Simulation summary

| Formula | Case | Functional | Remark | Number of free electrons per dopant |
|---|---|---|---|---|
| cubic SrTiO3 (Pm-3m) with W on 6.25% of the Ti sites (1.0×10²¹ cm⁻³) | periodic array of neutral dopants, at the undoped r2SCAN lattice, no spin-orbit coupling | LAK on r2SCAN geometries | not checked against measurements | 2 |